DFT results

Task: estimate the GGA-PBE result for Fe5Pt3Ni2 intermetallic (No. 123).
Answer: magnetization M 1.6 Bohr magnetons per atom